DFT results

| Compound | Symmetry | System | Theory | Result |
|---|---|---|---|---|
| MgCaBaP2 | Cmc21, No. 36 | pair: Ba Ca | PET-MAD, in a cluster expansion on structures that the potential relaxed and DFT didn't | critical temperature for disordering predicted by a machine-learned interatomic potential's cluster expansion 3660 K; ordering energy from an MLIP-based cluster expansion 91 meV atom⁻¹ |
| MgSnP2 | I-42d | pair: Mg Sn | PET-MAD, in a cluster expansion on structures that the potential relaxed and DFT didn't | critical temperature for disordering predicted by a machine-learned interatomic potential's cluster expansion 1430 K; onset temperature of the fully disordered phase (ML-potential cluster expansion) 1480 K; proportion of antisites at 1000 K predicted by a cluster expansion of machine learning interatomic potential energies 0.1 %; ordering energy from an MLIP-based cluster expansion 78 meV atom⁻¹ |